Crystal; System; Method; Remark; Result
H-covered Ge(100)-p(2×1) with all dimers doubly occupied (one H per dimer Ge); "surface Ge atom (bonded to 3 Ge, and to In of the adsorbate; 0.1 Å above the adsorbate-free surface's top heavy atom) beside the adsorbed product of the step Ge-H* + InMe3 → Ge-InMe2* + CH4, θ = 0.78 nm⁻²"; r2SCAN ΔSCF on r2SCAN+rVV10 geometries; "its lab check passed, but had no case like this; a 3p hole stands in for the 3d one; the product may have lower forms"; "Ge 3d5/2 binding energy (referenced to the vacuum level of the adsorbate-free surface, calibrated to one measured line) 33.44 eV; EB(Ge 3d5/2) − EB(substrate Ge 3d5/2) -0.22 eV; Ge 3d5/2 initial-state shift vs. the substrate line -0.26 eV; final-state (screening) contribution to the Ge 3d5/2 binding energy shift from the substrate line 0.04 eV"
Si0.5Ge0.5(100), with OH on each dimer's Si and H on its Ge, on alternate sides of the row; "surface Ge atom (bonded to H and 2 Si, and to C of the adsorbate; 1.4 Å below the adsorbate-free surface's top heavy atom) beside reacted C2H4 (inserted into a surface Ge-Si bond), coverage 0.82 per nm²"; HSE06 ΔSCF on r2SCAN+rVV10 geometries; "one random arrangement of the alloy; a 3p hole stands in for the 3d one; other products may be lower"; "Ge 3d5/2 binding energy (referenced to the vacuum level of the adsorbate-free surface, calibrated to one measured line) 33.82 eV; EB(Ge 3d5/2) − EB(substrate Ge 3d5/2) 0.40 eV"